DFT results

Compound & Space group & Case & Theory & V/N [A^3/atom] \\
\hline
tetragonal B$_2$NP & P-4m2 & ε_[001] = +1%, uniaxial & r2SCAN+D4 & 8.7 \\
hexagonal CaLuS$_2$ & P6$_3$/mmc & - & r²SCAN & 21.1 \\